Calculated properties

We ran r²SCAN on Si on Hf's site near the interface of orthorhombic Hf0.5Zr0.5O2(100) on amorphous SiO2 (6.3 Å into the orthorhombic Hf0.5Zr0.5O2 from interface 1, at a site bonded to 7 O) (remark: one site in one model; a metastable level in HSE06; the same calculation in HSE06 missed its lab check) and found that its E_t − E_V (+1/0, o-Hf0.5Zr0.5O2) is 0.29 eV, its E_t − E_V (0/-1, o-Hf0.5Zr0.5O2) is 4.27 eV and its E_t − E_V (-1/-2, o-Hf0.5Zr0.5O2) is 4.22 eV.